## bixbyite indium oxide, Oᵢ–Zr_In complex, charge +1, on the In site with 6 O at 2.13 to 2.23 Å, atom: O with 1 O at 1.48 Å, 1 Zr at 2.14 Å and 2 In at 2.18 to 2.30 Å, bonded to the defect's own O
r2SCAN ΔSCF results
remark: such values missed their lab check
change in oxygen 1s binding energy from its perfect-crystal value: 2.99 eV
initial-state O 1s binding-energy shift with respect to the pristine crystal: 2.66 eV
final-state term of the O 1s CLS (referenced to the defect-free bulk): 0.33 eV

## a-SiO₂ between two TiN(001) contacts (1.7 extra O/nm²), O atom (bonded to 2 Si at 1.60 to 1.63 Å with an angle of 135°; 3.6 Å into the amorphous SiO2 from the electrode's outer plane) in a stack
r2SCAN ΔSCF results
remark: atoms' shifts narrowly missed their lab check; one small model of the interface; the shift's zero is unsure by a few tenths of an eV
core-level shift (CLS) of O 1s from its mean binding energy in amorphous SiO₂ between 3 and 5.5 Å from the metal: 0.23 eV